Calculated properties

RPBE gives a-HfO2/a-In3GaZn2O8 interface with a nearby oxygen vacancy (1.2 Å into the amorphous In3GaZn2O8 from interface 1, total charge 0, reaction: the O vacancy + H2 → 2 H on its cations) (remark: one path at one site in one model; not checked against measurements) an energy of the initial state relative to the neutral site alone and H2 in the gas of 0.77 eV, an energy of the transition state relative to the neutral site alone and H2 in the gas of 2.22 eV and an energy of the final state relative to the neutral site alone and H2 in the gas of 0.76 eV.
HISS predicts that an O vacancy near the interface of monoclinic HfO2(001) on amorphous SiO2 (2.5 Å into the monoclinic HfO2 from interface 1, total charge 0, reaction: among the atoms of the O vacancy + H2, a step that breaks Hf-H and forms Hf-H and Hf-H) (remark: one path at one site in one model; the start was held apart, and is no minimum; not checked against measurements) has an energy of the initial state relative to the neutral site alone and H2 in the gas of 0.27 eV.
r²SCAN+rVV10 gives a-SiO2/a-InGaZnO4 interface with a nearby oxygen vacancy (1.6 Å into the amorphous SiO2 from interface 1, total charge 0, reaction: the O vacancy + H2 → 2 H on its cations) (remark: one path at one site in one model; the bonds that change differ from those named; may include a change elsewhere in the stack; not checked against measurements) an energy of the initial state relative to the neutral site alone and H2 in the gas of -0.13 eV, an energy of the transition state relative to the neutral site alone and H2 in the gas of 1.50 eV and an energy of the final state relative to the neutral site alone and H2 in the gas of -0.55 eV.
hybrid DFT (HSE06) gives an O vacancy near the interface of amorphous Al2O3 on β-Ga2O3(-201) (1.1 Å into the amorphous Al2O3 from interface 1, total charge 0, reaction: the O vacancy + H2 → 2 H on its cations) (remark: one path at one site in one model; not checked against measurements) an energy of the initial state relative to the neutral site alone and H2 in the gas of 1.45 eV, an energy of the transition state relative to the neutral site alone and H2 in the gas of 1.86 eV and an energy of the final state relative to the neutral site alone and H2 in the gas of -0.70 eV.
r²SCAN+rVV10 gives regular Zn–O bond near the interface between amorphous In3GaZn2O8 and amorphous Al2O3 on top of it (0.6 Å into the amorphous In3GaZn2O8 from interface 2, total charge 0, reaction: Zn-O + H2 → Zn-H + H-O) (remark: one path at one site in one model; may include a change elsewhere in the stack; the reactants have a lower arrangement; not checked against measurements) an energy of the initial state relative to the neutral site alone and H2 in the gas of 1.54 eV.
hybrid DFT (HSE06) gives regular Ga–O bond near the interface between amorphous InGaZnO4 and amorphous HfO2 on top of it (1.4 Å into the amorphous InGaZnO4 from interface 1, total charge 0, reaction: among the atoms of Ga-O + H2, a step that breaks Ga-H, Ga-H and O-H and forms Ga-H, Ga-H and O-H) (remark: one path at one site in one model; not checked against measurements) an energy of the initial state relative to the neutral site alone and H2 in the gas of 1.00 eV and an energy of the final state relative to the neutral site alone and H2 in the gas of 0.59 eV.
r²SCAN+rVV10 gives a-Al2O3/a-InGa3Zn2O8 interface with a nearby oxygen vacancy (1.2 Å into the amorphous Al2O3 from interface 1, total charge 0, reaction: the O vacancy + H2 → 2 H on its cations) (remark: one path at one site in one model; not checked against measurements) an energy of the initial state relative to the neutral site alone and H2 in the gas of 0.55 eV and an energy of the transition state relative to the neutral site alone and H2 in the gas of 1.10 eV.
DFT (r2SCAN) predicts that an O vacancy near the interface of amorphous Al2O3 on amorphous InGaZnO4 (2.4 Å into the amorphous InGaZnO4 from interface 1, total charge 0, reaction: the O vacancy + H2 → 2 H on its cations) (remark: one path at one site in one model; the H2 is bound to the site; may include a change elsewhere in the stack; the start is hardly a minimum; the reactants have a lower arrangement; not checked against measurements) has an energy of the initial state relative to the neutral site alone and H2 in the gas of 1.04 eV.